Simulation summary

We ran HSE on cubic Co4FeRu3 [Im-3m] (remark: without LO-TO splitting) and found that its top optical phonon is 290 cm-1. We ran r²SCAN on tetragonal PtAu4 [I4/m] ((100) in-plane biaxial strain of -0.75%) (remark: without LO-TO splitting) and found that its top optical phonon is 137 cm-1. When tetragonal Nb7Pt [I4/mmm] is calculated with MACE-MPA-0 (machine-learned potential) (remark: without LO-TO splitting), the top optical phonon is 217 cm-1. We ran MACE-MPA-0 (machine-learned potential) on tetragonal W2IrRu [I4/mmm] (remark: without LO-TO splitting) and found that its top optical phonon is 170 cm-1.